First-principles data

a free-standing (110) film of 6 cation layers cut from tetragonal (P42/nmc) HfO2, indexed on a 3.6 × 3.6 × 5.2 Å cell, with 1 NH3 taken up on each face per 26 Å² cell
functional: HSE06 on r2SCAN+rVV10 geometries
remark: not checked against measurements; the film left that phase as it relaxed, and what it became depends on the search
surface excess energy per unit area relative to the parent crystal and gaseous NH3 at 0 K, averaged over both sides: 0.316 J/m^2
E − E_ref (ref.: bulk monoclinic P21/c with isolated NH3 at 0 K): 240.2 meV per cation